{"formula": "cubic Cr₂Co", "sg": "Fd3̄m", "case": "-1.5% biaxial strain in the (111) plane, other dimensions held", "xc": "r2SCAN meta-GGA", "remark": "without LO-TO splitting", "maximum zone-center phonon frequency (no LO-TO splitting) [cm⁻¹]": 335}
{"formula": "orthorhombic HfTaGe", "sg": "Ima2", "xc": "MACE-MPA-0 (machine-learned potential)", "remark": "without LO-TO splitting", "maximum zone-center phonon frequency (no LO-TO splitting) [cm⁻¹]": 219}
{"formula": "Y2In2AlN5", "sg": "R-3m", "case": "+4.5% shear strain between [0001] and [11-20]", "xc": "r2SCAN meta-GGA", "remark": "without LO-TO splitting", "maximum zone-center phonon frequency (no LO-TO splitting) [cm⁻¹]": 648}
{"formula": "Li3NbO4", "sg": "I4/mmm", "xc": "r2SCAN+D3(BJ)-ATM", "remark": "without LO-TO splitting", "maximum zone-center phonon frequency (no LO-TO splitting) [cm⁻¹]": 701}
{"formula": "orthorhombic Zn₂InNO₂", "sg": "Cmc2₁", "xc": "r2SCAN meta-GGA", "remark": "without LO-TO splitting", "maximum zone-center phonon frequency (no LO-TO splitting) [cm⁻¹]": 598}
{"formula": "orthorhombic Y₂RuNiZn", "sg": "Imm2", "xc": "PET-OMat-S (machine-learned potential)", "remark": "without LO-TO splitting", "maximum zone-center phonon frequency (no LO-TO splitting) [cm⁻¹]": 201}
{"formula": "trigonal Cd₅HgSTe₅", "sg": "P3m1", "xc": "Stillinger-Weber (force field)", "remark": "without LO-TO splitting", "maximum zone-center phonon frequency (no LO-TO splitting) [cm⁻¹]": 329}
{"formula": "hexagonal SrMgAl₄", "sg": "P6/mmm", "xc": "PET-MAD-S 1.6 (machine-learned potential)", "remark": "without LO-TO splitting", "maximum zone-center phonon frequency (no LO-TO splitting) [cm⁻¹]": 318}
{"formula": "monoclinic copper germanium sulphide", "sg": "Cc", "case": "+0.75% biaxial strain in the (001) plane", "xc": "GGA-PBEsol", "remark": "without LO-TO splitting", "maximum zone-center phonon frequency (no LO-TO splitting) [cm⁻¹]": 382}
{"formula": "orthorhombic V₆B₃C", "sg": "Amm2", "case": "on the lattice of Mo6B3C", "xc": "GGA-PBEsol", "remark": "without LO-TO splitting", "maximum zone-center phonon frequency (no LO-TO splitting) [cm⁻¹]": 605}
{"formula": "cubic Pt₇Ag", "sg": "Fm3̄m", "case": "on the lattice of Pt7Ni", "xc": "HSE06 hybrid DFT", "remark": "without LO-TO splitting", "maximum zone-center phonon frequency (no LO-TO splitting) [cm⁻¹]": 233}
{"formula": "Hg3ZnS3Se", "sg": "P3m1", "case": "on the lattice of Cd3ZnS3Se", "xc": "r2SCAN meta-GGA", "remark": "without LO-TO splitting", "maximum zone-center phonon frequency (no LO-TO splitting) [cm⁻¹]": 325}